Calculated properties

[r²SCAN and r²SCAN+rVV10] 3R-WS₂: ωLO,max = 438 cm^-1
[r²SCAN+U and HSE06] CrTa2O6 in P21/c: ωLO,max = 880 cm^-1
[r²SCAN+U and HSE06] MnH₂CPO₆ in C2/m: ωLO,max = 3262 cm^-1
[r²SCAN and r²SCAN+rVV10] Ag₂WSe₄ in I4̄2m: ωLO,max = 294 cm^-1
[r²SCAN+rVV10 and HSE06] CrGeSe₃ in R3̄: ωLO,max = 300 cm^-1
[r2SCAN meta-GGA] BeB₂C₂ in Pmmn: ωLO,max = 1349 cm^-1
[r2SCAN meta-GGA] TlSmMo₂O₈ in P4/nnc: ωLO,max = 927 cm^-1
[r²SCAN and r²SCAN+rVV10] La3MgAlSe7 in P63: ωLO,max = 398 cm^-1